compound	symmetry	method	remark	formation energy from the elements [eV atom⁻¹]	observed
Cd5MgSe3Te3	Pm	DFT-LDA	doubtful: it includes the strain energy of another functional's geometry	-0.51	-
HgP2	R3m	RPA@r2SCAN	-	0.04	-
Ti4Ga2GeC	P-3m1	SevenNet-l3i5 (machine-learned potential)	-	-0.61	-
Au5W	P-62m	optB88-vdW	doubtful: it includes the strain energy of another functional's geometry	0.29	-
KS3	C2	DFT-LDA	doubtful: it includes the strain energy of another functional's geometry	-0.59	-
Ga6AlP6Sb	R3m	PET-OMat-S (machine-learned potential)	-	-0.37	-
LuZr8	P6/mmm	HSE06 hybrid DFT	doubtful: it includes the strain energy of another functional's geometry	-0.01	-
SnTaNbTe6	Cm	PET-OMAD-S (machine-learned potential)	doubtful: it includes the strain energy of another functional's geometry	-0.30	-
Pb3SnMg4Sr4	Pm	r2SCAN meta-GGA	-	-0.62	-
AlIr2Mn2Ti2Ge	P-4m2	DFT (PBEsol)	-	-0.65	-
GaCu2Pt2	R-3m	HSE06 hybrid DFT	-	-0.12	-
Al4NiCoRu2	Immm	r2SCAN meta-GGA	-	-0.72	-
Nb3Bi4LiO14	C2/c	DFT (PBEsol)	-	-2.09	-
Co2RuSi4	R-3m	DFT-LDA	-	-0.47	-
Mn2SbBi	R-3m	PET-OMat-S (machine-learned potential)	-	0.24	-
C7H5NO5	P-1	rVV10	-	-0.48	-
Pb4MgSe4Te	I4mm	PET-OMat-S (machine-learned potential)	-	-0.60	-
VLa3Sb5	P6_3/mcm	DFT (PBEsol)	-	-0.89	-
Ti4Ni5Ga	P4/mmm	r2SCAN meta-GGA	-	-0.38	-
AgTl5O2Te	P4/mmm	MACE-MPA-0 (machine-learned potential)	-	-0.36	-
FeLi2Br5	Cm	MACE-MPA-0 (machine-learned potential)	-	-1.14	-
BaTeF6	C2	AM05	doubtful: it includes the strain energy of another functional's geometry	-2.77	-
Al4GaN2P3	I-4m2	LAK	doubtful: it includes the strain energy of another functional's geometry	-0.75	-
red lead	Pbam	TPSS	doubtful: it includes the strain energy of another functional's geometry	-1.09	Pb3O4 (tetragonal, P42/mbc): formation enthalpy -734.7 kJ/mol (298 K)
TeSeO4	C2	MACE-MPA-0+D3(BJ) (machine-learned potential)	-	-1.04	-
Co3Ru7	C2/m	r2SCAN meta-GGA	doubtful: it includes the strain energy of another functional's geometry	0.24	-
ZnAl2S2TeSe	P1	DFT (PBEsol)	-	-0.79	-
Hf2V6SiGe3	C2	DFT-LDA	doubtful: it includes the strain energy of another functional's geometry	-0.32	-
Cd3Mg2S4Se	Imm2	SOGGA	doubtful: it includes the strain energy of another functional's geometry	-0.84	-
BaSb4O6	P4/mmm	DFT (PBEsol)	-	-1.40	-
SnCd2SiP4	I-4	r2SCAN meta-GGA	-	-0.22	-
Zr2FeZn3	P63/mmc	r2SCAN meta-GGA	doubtful	-0.25	-